With r2SCAN meta-GGA, we obtain for ordered SrSn₂Te₀.₅S₂.₅ (space group C2, #5) (remark: doubtful: the cell and its end members may not have kept one structure) an energy of mixing from SrSn2Te3 and SrSn2S3 in the Immm structure of 10.91 meV/atom.